DFT results

Q: What does r2SCAN+rVV10 give for a zirconium substitutional on titanium (12-fold site) in Ti6Ga2P (space group P-62m) (1 of 18 replaced) (remark: doubtful: it includes the strain energy of another functional's geometry)?
A: The substitution energy is 0.55 eV.

Q: What does DFT-r2SCAN give for a nickel substitutional on copper in L12 Cu3Zn (1 of 24 replaced)?
A: The substitution energy is -0.13 eV.

Q: What does MS0 give for Sr substituting for Rb (8-fold site) in Rb2HgGeSe4 (space group I-4) (1 in 8)?
A: The substitution energy is -0.41 eV.

Q: What does r2SCAN+D3(BJ)-ATM give for a platinum substitutional on cadmium in zinc-blende cadmium selenide (1 of 16 replaced) (remark: doubtful: it includes the strain energy of another functional's geometry)?
A: The substitution energy is 3.12 eV.